## GaAs (gallium(III) arsenide), substitutional Cl impurity at the As site, charge 0, atom: As with 4 Ga at 2.46 to 2.79 Å, 3.8 Å from the defect
PBEsol ΔSCF on r2SCAN geometries results
remark: such values missed their lab check; one k-point can split like atoms by about 0.3 eV
change in arsenic 3d binding energy from its perfect-crystal value: -0.13 eV